Simulation summary

Within rev-vdW-DF2, an ordered monolayer of the alkyne C14H26 (R-C≡CH → RCC* + ½ H2, R = dodecyl) on bare Au(111) (3.92 molecules per nm², 2 per cell) (remark: without the herringbone reconstruction) is found to have a tail gauche bond count of 0 per cell, a mean number of adsorbate–substrate bonds of 3 per molecule and an average adsorbate–substrate bond length d(C–Au) of 2.27 Å.

Within rev-vdW-DF2, an ordered monolayer of the thiol C11H24S (R-SH → RS* + H*, R = undecyl, H* on a surface anion) on clean (10-10) facet of AlN (3.24 molecules/nm², 1 per cell) is found to have a tail gauche bond count of 0 per cell, a mean number of adsorbate–substrate bonds of 2 per molecule and an average adsorbate–substrate bond length d(S–Al) of 2.47 Å.

Within rev-vdW-DF2, an ordered monolayer of the thiol C12H23F3S (R-SH → RS* + ½ H2, R = 12,12,12-trifluorododecyl) on bare Pt(111) (5 molecules per nm², 1 per cell) is found to have a tail gauche bond count of 0 per cell, a mean number of adsorbate–substrate bonds of 3 per molecule and an average adsorbate–substrate bond length d(S–Pt) of 2.52 Å.

An ordered monolayer of the phosphonic acid C8H19O3P (R-PO(OH)2 → RPO3H* + H*, R = octyl, H* on a surface anion) on bare tetragonal SrTiO3(001), TiO2-ended (2.2 molecules/nm², 2 per cell) was studied in rev-vdW-DF2, where its tail gauche bond count equals 0 per cell, its mean number of adsorbate–substrate bonds equals 2 per molecule and its average adsorbate–substrate bond length d(O–Ti) equals 1.98 Å.